Calculated properties

Al$_2$TeO$_6$ in P4$_2$/mnm | G0W0 with spin-orbit coupling | theoretical energy band gap: 5.4 eV
diyttrium carbide (Y$_2$C) in R-3m | PBEsol | theoretical energy band gap: 0.0 eV; vs experimental value: band gap = 0 eV (metallic, no gap)